First-principles data

HSE12 predicts that the (110) face of Sr4RhAg2 (C2/m) (13.2 Å slab) has a work function Φ of 2.6 eV.
HSE06 predicts that Cs2AgIrCl6 (Fm-3m) has a theoretical band gap Eg of 2.1 eV.
r²SCAN gives N_C in Zr3AlC2 MAX phase (on 1 of 16 sublattice sites) an electronic DOS in a window of about ±0.4 eV centered on the Fermi energy of 0.265 states/eV per atom.
r²SCAN+rVV10 gives neutral v_P (site 2 of 3) in ordered In0.4Ga0.6P (C2) (pure-element reservoirs, 30-atom supercell) an energy of formation of 3.5 eV.
PBEsol predicts that LaCu2InGe (P4/nmm) has a theoretical band gap Eg of 0.0 eV.
LDA (VWN) predicts that W_Ti in Heusler TiCo2Al (with 25% tungsten) has an electronic DOS in a window of about ±0.4 eV centered on the Fermi energy of 0.715 states/eV per atom, a spin polarization near the Fermi level of 17.80 %, a total spin magnetic moment of the cell of 5.357 Bohr magnetons and a largest atomic spin magnetic moment of 0.694 Bohr magnetons.
MACE-MPA-0 (machine-learned potential) gives YNbO4 (P2/c) a formation energy from the elements of -3.3 eV atom⁻¹.
SG4 predicts that the (001) face of La2Au (Pnma) (14.1 Å slab) has a work function Φ of 2.5 eV.
r²SCAN predicts that ordered Ba0.5Sr0.5Sn0.5Ge0.5N2 (I-4) has a volume of 17 A^3/atom.
r²SCAN gives the (100) face of TiPtPdAu (I-4m2) (7.9 Å slab) a surface energy σ of 2.1 J/m2.
r²SCAN gives ordered Cd0.75Zn0.25Se (Amm2) a cell length a of 4.241 angstrom, a unit cell dimension b of 8.516 angstrom and a c-axis lattice parameter of 12.06 angstrom.
r²SCAN gives Sr_Mg in MgB4 (magnesium tetraboride) (Pnma) (on 1 of 8 sublattice sites) a theoretical largest gap near EF of 0.401 eV and a theoretical occupied-unoccupied gap of 0.401 eV.